DFT results

Within GGA-PBEsol, NbHfO4 (space group #123) is found to have an energy of formation of -3.02 eV per atom.

NbTaHfN3 (space group #44) was studied in GGA-PBEsol, where its energy of formation equals -1.45 eV per atom.

Within PET-MAD-S 1.6 (machine-learned potential), ScTiIr4 (space group F-43m) is found to have an energy of formation of -0.64 eV per atom.

Within GGA-PBE, Sc2LaN3 (space group #164) is found to have an energy of formation of -1.56 eV per atom.